Crystal; System; Method; Closest chromium–nitrogen distance, charge state +3 [Å]; Closest chromium–nitrogen distance, charge state +2 [Å]
β-trisilicon tetranitride; interstitial Cr atom (Cr_i); DFT-r2SCAN; 2.30; 2.33